Computed values

Within r2SCAN+SOC, In<sub>Ga</sub> in monoclinic La<sub>2</sub>Ni<sub>3</sub>Ga<sub>2</sub> in P2<sub>1</sub>/m, no. 11 (1 in 8) (remark: doubtful: it includes the strain energy of another functional's geometry) is found to have an energy of substitution of 0.43 eV.
Within r2SCAN+D3(BJ)-ATM, monoclinic ordered Cd<sub>0.2</sub>Zn<sub>0.8</sub>S<sub>0.4</sub>Te<sub>0.6</sub> in Cm, no. 8 is found to have a cell volume per atom of 25.5 A^3/atom.
Within PBEsol, the (11-20) surface of SrYAu2Zn2 in P-3m1 (4.5 Å film) is found to have a surface energy γ of 1.10 J/m2.
Within r2SCAN+D3(BJ), a two-dimensional (2D) nanosheet of rhombohedral PtSSe in R-3m, no. 166 (2 layers) is found to have an ionisation energy of 6.40 eV.
Within TM, orthorhombic Ca<sub>2</sub>Ga<sub>2</sub>O<sub>5</sub> in Ima2, no. 46 is found to have a calculated widest DOS gap near the Fermi level E<sub>F</sub> of 2.444 eV and a calculated energy separation between the highest filled and lowest empty states of 2.444 eV.
The (110) face of cubic CuZnAs in F-43m, no. 216 (4.1 Å film) was studied in LDA (remark: doubtful: it includes the strain energy of another functional's geometry), where its surface energy γ equals 0.74 J/m2.
The (10-10) face of hexagonal Y<sub>2</sub>Zn<sub>6</sub>Ge<sub>3</sub> in P-62m, no. 189 (12.9 Å film) was studied in PET-MAD-S 1.6 (machine-learned potential), where its surface energy γ equals 1.14 J/m2.
Cs4AsP5 in Cm was studied in rSCAN (remark: doubtful: it includes the strain energy of another functional's geometry), where its enthalpy of formation equals -0.57 eV per atom.
Hg<sub>Mg</sub> in tetragonal MgRh<sub>2</sub>Si in P4/mmm, no. 123 (1 in 8) was studied in r2SCAN, where its average DOS within approximately ±0.4 eV of the Fermi level equals 0.293 states/eV per atom.
The (100) face of tetragonal InGa<sub>2</sub>As<sub>2</sub>Sb in I-4m2, no. 119 (8.4 Å film) was studied in HSE06, where its calculated smallest direct gap equals 1.247 eV.
The (100) face of tetragonal EuRh<sub>2</sub>Ge<sub>2</sub> in I4/mmm, no. 139 (4.1 Å film) was studied in HSEsol (remark: doubtful: it includes the strain energy of another functional's geometry), where its surface energy γ equals 1.61 J/m2.
Within vdW-DF2, triclinic Li<sub>3</sub>Hg<sub>2</sub>In<sub>3</sub>Se<sub>3</sub>S<sub>5</sub> in P1, no. 1 is found to have a harmonic average of the effective mass of holes over crystal directions of 0.461 m₀ and a mixing energy relative to Li<sub>3</sub>Hg<sub>2</sub>In<sub>3</sub>Se<sub>8</sub> and Li<sub>3</sub>Hg<sub>2</sub>In<sub>3</sub>S<sub>8</sub> in the P-4 structure of 4.746 meV/atom.